We ran HSE06 on Pt2LaSrAs2 (space group P-3m1) (remark: doubtful: it includes the strain energy of another functional's geometry) and found that its formation energy per atom is -1.35 eV per atom.